DFT results

## unsupported 6-cation-layer (001) slab cleaved from ferroelectric o-Hf<sub>0.5</sub>Zr<sub>0.5</sub>O<sub>2</sub> (Pca21), polar axis c, Hf and Zr in alternate planes, with 2 × (O replaced by NH) on each face per 26 Å² cell, faces named by its polarization as cut
r²SCAN+rVV10 results
remark: not checked against measurements; the film left that phase as it relaxed, and what it became depends on the search; sensitive to the arrangement of H; the k-mesh can miss a band edge
E<sub>ea</sub> (positively polarised face): 1.37 eV
EA (negative polar face): 1.37 eV